Computed values

Crystal  Symmetry  Functional  Calculated band gap [eV]
TlVCl3  P63/mmc  HSE06  3.35